Calculated properties

amorphous Ga-Zn mixed oxide with a molar Ga-to-Zn ratio of 1:5, O atom (bonded to 4 Zn; 2.99 Å from the defect) at an O vacancy (charge 0; the missing O was bonded to 4 Zn; nearest metals Zn at 1.6 Å, Zn at 1.7 Å, Zn at 1.7 Å, Zn at 1.9 Å and Zn at 3.7 Å) / LAK on r²SCAN geometries (remark: such values missed their lab check; a learned potential made the glass) / NQCC C_Q for ¹⁷O: -2.09 MHz
amorphous In-Ga-Zn-O (In:Ga:Zn = 2:1:3), O atom (bonded to 3 In and 2 Zn at 2.09 to 2.44 Å), non-defective cell, melt-quench realization 1 / DFT-r2SCAN (remark: such values missed their lab check; a learned potential made the glass; the sign means little, as η is near 1) / NQCC C_Q for ¹⁷O: 0.80 MHz / EFG asymmetry parameter η: 0.94
a-InGaZnO4 obtained at a quenching rate of 3 K ps⁻¹, O atom (of a hydroxyl; neighbours Ga at 1.98 Å (which has 5 O), Ga at 2.04 Å (5 O), Zn at 2.40 Å (5 O); H at 0.963 Å; 0.96 Å from the defect) at interstitial H (charge -1; as a hydroxyl; nearest metals Ga at 2.6 Å, Ga at 2.6 Å, Zn at 3.1 Å, Zn at 3.1 Å and Zn at 3.2 Å) / DFT-r2SCAN (remark: such values missed their lab check; a learned potential made the glass; metals trap two of the electrons, and in HSE06 such forms are almost never as stable as charge +1; includes a lasting rearrangement of the glass) / NQCC C_Q for ¹⁷O: -7.65 MHz / EFG asymmetry parameter η: 0.51
amorphous In-Ga-Zn-O (In:Ga:Zn = 4:1:1), O atom (bonded to 3 In at 2.05 to 2.16 Å), non-defective cell, melt-quench realization 2 / LAK on r²SCAN geometries (remark: such values missed their lab check; a learned potential made the glass; the sign means little, as η is near 1) / NQCC C_Q for ¹⁷O: -4.02 MHz
amorphous In-Ga-Zn oxide (In:Ga:Zn = 3:1:2), O atom (bonded to 2 In, 1 Ga and 1 Zn; 3.14 Å from the defect) at an O vacancy holding one H (charge +1; as H on metal; the missing O was bonded to 2 In and 1 Ga; nearest metals In at 2.0 Å, In at 2.4 Å, Ga at 2.4 Å, Ga at 3.2 Å and Zn at 3.5 Å) / DFT-r2SCAN (remark: such values missed their lab check; a learned potential made the glass; the sign means little, as η is near 1) / NQCC C_Q for ¹⁷O: -1.88 MHz / EFG asymmetry parameter η: 0.93
Ga2O3 in the amorphous phase, O atom (bonded to 3 Ga; 3.96 Å from the defect) at an O vacancy holding two H (charge +2; as one H on metal and a hydroxyl; the missing O was bonded to 4 Ga; nearest metals Ga at 1.8 Å, Ga at 2.1 Å, Ga at 2.2 Å, Ga at 2.4 Å and Ga at 3.3 Å) / LAK on r²SCAN geometries (remark: such values missed their lab check; a learned potential made the glass) / NQCC C_Q for ¹⁷O: 4.77 MHz
amorphous In-Ga-Zn-O (In:Ga:Zn = 2:1:2), O atom (bonded to 2 In and 1 Ga; 2.54 Å from the defect) at interstitial H (charge -1; as H on metal; nearest metals Ga at 1.7 Å, In at 1.9 Å, In at 3.0 Å, Ga at 3.0 Å and In at 3.2 Å) / HSE06 on r²SCAN geometries (remark: such values missed their lab check; a learned potential made the glass; usually not the lowest form at this charge) / NQCC C_Q for ¹⁷O: 3.99 MHz
amorphous In-Ga-Zn oxide (In:Ga:Zn = 1:3:2), O atom (bonded to 1 In and 2 Ga at 1.86 to 2.05 Å), defect-free, quenched sample 5 / HSE06 on r²SCAN geometries (remark: such values missed their lab check; a learned potential made the glass) / NQCC C_Q for ¹⁷O: 4.92 MHz
amorphous In-Ga-Zn-O (In:Ga:Zn = 2:1:1), O atom (bonded to 1 In and 2 Ga; 3.00 Å from the defect) at interstitial H (charge -1; as a hydroxyl; nearest metals Ga at 2.5 Å, Ga at 2.6 Å, In at 2.8 Å, Ga at 3.1 Å and Ga at 3.1 Å) / LAK on r²SCAN geometries (remark: such values missed their lab check; a learned potential made the glass; it may ionize in a larger cell; metals trap two of the electrons, and in HSE06 such forms are almost never as stable as charge +1; includes a lasting rearrangement of the glass) / NQCC C_Q for ¹⁷O: 4.14 MHz
amorphous Ga-Zn mixed oxide with a molar Ga-to-Zn ratio of 2:1, O atom (bonded to 3 Ga; to 3 Ga and 1 Zn without the defect; 2.99 Å from the defect) at interstitial H (charge -1; as a hydroxyl; nearest metals Zn at 2.4 Å, Zn at 2.5 Å, Zn at 2.6 Å, Zn at 2.8 Å and Ga at 2.8 Å) / HSE06 on r²SCAN geometries (remark: such values missed their lab check; a learned potential made the glass; metals trap two of the electrons, and in HSE06 such forms are almost never as stable as charge +1; includes a lasting rearrangement of the glass) / NQCC C_Q for ¹⁷O: 4.07 MHz
amorphous In-Ga-Zn-O (In:Ga:Zn = 5:1:6), O atom (bonded to 1 In and 3 Zn; 2.81 Å from the defect) at interstitial H (charge -1; as H on metal; nearest metals Zn at 1.7 Å, Zn at 1.7 Å, Zn at 1.8 Å, In at 2.9 Å and Zn at 3.3 Å) / LAK on r²SCAN geometries (remark: such values missed their lab check; a learned potential made the glass; usually not the lowest form at this charge; includes a lasting rearrangement of the glass) / NQCC C_Q for ¹⁷O: -3.39 MHz
amorphous Ga-Zn oxide (Ga:Zn = 5:1), O atom (bonded to 3 Ga; 2.80 Å from the defect) at interstitial H (charge -1; as a hydroxyl; nearest metals Ga at 2.4 Å, Ga at 2.4 Å, Zn at 2.9 Å, Ga at 2.9 Å and Ga at 3.3 Å) / HSE06 on r²SCAN geometries (remark: such values missed their lab check; a learned potential made the glass; metals trap two of the electrons, and in HSE06 such forms are almost never as stable as charge +1) / NQCC C_Q for ¹⁷O: 4.97 MHz
amorphous In-Ga mixed oxide with a molar In-to-Ga ratio of 1:2, O atom (of a hydroxyl; neighbours In at 2.11 Å (which has 6 O), In at 2.24 Å (5 O); H at 0.976 Å; 0.98 Å from the defect) at interstitial H (charge -1; as a hydroxyl; nearest metals In at 2.6 Å, In at 2.7 Å, Ga at 2.9 Å, Ga at 3.0 Å and Ga at 3.2 Å) / DFT-r2SCAN (remark: such values missed their lab check; a learned potential made the glass; metals trap two of the electrons, and in HSE06 such forms are almost never as stable as charge +1; includes a lasting rearrangement of the glass; the sign means little, as η is near 1) / NQCC C_Q for ¹⁷O: 6.07 MHz / EFG asymmetry parameter η: 0.88
amorphous In-Ga-Zn oxide (In:Ga:Zn = 1:1:4), O atom (bonded to 4 Zn; 3.36 Å from the defect) at interstitial H (charge -1; as H on metal; nearest metals Zn at 1.7 Å, Zn at 1.8 Å, Zn at 2.4 Å, Zn at 2.6 Å and Zn at 2.6 Å) / DFT-r2SCAN (remark: such values missed their lab check; a learned potential made the glass; usually not the lowest form at this charge) / NQCC C_Q for ¹⁷O: -2.59 MHz / EFG asymmetry parameter η: 0.52
amorphous In-Ga-Zn oxide (In:Ga:Zn = 1:3:6), O atom (bonded to 1 In and 2 Zn; 3.00 Å from the defect) at interstitial H (charge -1; as H on metal; nearest metals Ga at 1.6 Å, Zn at 2.1 Å, In at 2.7 Å, Zn at 3.2 Å and Ga at 3.3 Å) / HSE06 on r²SCAN geometries (remark: such values missed their lab check; a learned potential made the glass; usually not the lowest form at this charge; includes a lasting rearrangement of the glass) / NQCC C_Q for ¹⁷O: 5.52 MHz
amorphous In-Ga-Zn-O (In:Ga:Zn = 1:1:2), O atom (of a hydroxyl; neighbours Ga at 1.88 Å (which has 4 O), Zn at 2.03 Å (3 O), In at 2.30 Å (6 O); H at 1.033 Å; 1.03 Å from the defect) at interstitial H (charge -1; as a hydroxyl; nearest metals Ga at 2.3 Å, Zn at 2.4 Å, Zn at 2.5 Å, Ga at 2.6 Å and In at 2.8 Å) / LAK on r²SCAN geometries (remark: such values missed their lab check; a learned potential made the glass; metals trap two of the electrons, and in HSE06 such forms are almost never as stable as charge +1; includes a lasting rearrangement of the glass) / NQCC C_Q for ¹⁷O: -3.16 MHz / EFG asymmetry parameter η: 0.24
amorphous In-Ga-Zn-O (In:Ga:Zn = 2:2:1), O atom (bonded to 2 In and 2 Ga at 1.85 to 2.57 Å), non-defective cell, melt-quench realization 7 / HSE06 on r²SCAN geometries (remark: such values missed their lab check; a learned potential made the glass) / NQCC C_Q for ¹⁷O: -4.41 MHz
amorphous In-Ga-Zn oxide (In:Ga:Zn = 5:1:3), O atom (bonded to 1 In, 1 Ga and 1 Zn at 1.96 to 2.04 Å), defect-free, quenched sample 3 / r²SCAN with semicore states (remark: such values missed their lab check; a learned potential made the glass) / NQCC C_Q for ¹⁷O: 4.84 MHz
amorphous In-Zn mixed oxide with a molar In-to-Zn ratio of 1:5, O atom (bonded to 2 In and 1 Zn; 3.09 Å from the defect) at an O vacancy (charge 0; the missing O was bonded to 3 In and 2 Zn; nearest metals In at 1.5 Å, Zn at 2.2 Å, Zn at 2.3 Å, In at 2.6 Å and In at 2.6 Å) / LAK on r²SCAN geometries (remark: such values missed their lab check; a learned potential made the glass; the sign means little, as η is near 1) / NQCC C_Q for ¹⁷O: 4.54 MHz
amorphous In-Ga-Zn-O (In:Ga:Zn = 2:3:1), O atom (bonded to 2 In and 1 Ga; 2.56 Å from the defect) at an O vacancy holding two H (charge +2; as one H on metal and a hydroxyl; the missing O was bonded to 1 In and 2 Ga; nearest metals Ga at 2.0 Å, In at 2.0 Å, Ga at 2.5 Å, Zn at 3.5 Å and Ga at 3.5 Å) / LAK on r²SCAN geometries (remark: such values missed their lab check; a learned potential made the glass) / NQCC C_Q for ¹⁷O: 4.29 MHz
amorphous In-Ga-Zn oxide (In:Ga:Zn = 4:2:3), O atom (of a hydroxyl; neighbours Zn at 1.89 Å (which has 4 O), Zn at 1.93 Å (4 O); H at 0.977 Å; 0.98 Å from the defect) at interstitial H (charge +1; as a hydroxyl; nearest metals Zn at 2.4 Å, Zn at 2.5 Å, Zn at 2.6 Å, In at 2.8 Å and In at 3.6 Å) / LAK on r²SCAN geometries (remark: such values missed their lab check; a learned potential made the glass; includes a lasting rearrangement of the glass; the sign means little, as η is near 1) / NQCC C_Q for ¹⁷O: -5.89 MHz / EFG asymmetry parameter η: 0.87
amorphous In-Zn mixed oxide with a molar In-to-Zn ratio of 1:2, O atom (bonded to 4 Zn at 1.88 to 2.28 Å), non-defective cell, melt-quench realization 1 / LAK on r²SCAN geometries (remark: such values missed their lab check; a learned potential made the glass) / NQCC C_Q for ¹⁷O: 2.49 MHz
amorphous In-Ga mixed oxide with a molar In-to-Ga ratio of 1:1, O atom (bonded to 4 In; 3.09 Å from the defect) at an O vacancy holding one H (charge -1; as H on metal; the missing O was bonded to 3 In and 1 Ga; nearest metals In at 2.0 Å, Ga at 2.1 Å, In at 2.2 Å, In at 2.4 Å and Ga at 3.2 Å) / HSE06 on r²SCAN geometries (remark: such values missed their lab check; a learned potential made the glass; it may ionize in a larger cell; metals trap two of the electrons, and in HSE06 such forms are almost never as stable as charge +1) / NQCC C_Q for ¹⁷O: 4.61 MHz
amorphous In-Ga-Zn-O (In:Ga:Zn = 1:2:1), O atom (bonded to 3 In and 1 Ga at 1.85 to 2.53 Å), non-defective cell, melt-quench realization 2 / LAK on r²SCAN geometries (remark: such values missed their lab check; a learned potential made the glass; the sign means little, as η is near 1) / NQCC C_Q for ¹⁷O: 3.63 MHz